First-principles data

## hexagonal intermetallic Hf3Sn (P63/mmc)
hybrid DFT (HSE06) results
lowest optical phonon at the zone centre (negative if imaginary): 44.28 cm⁻¹

## monoclinic PtSeSO8 (Cm), -0.8% (010) biaxial strain
HISS results
theoretical band gap: 4.64 eV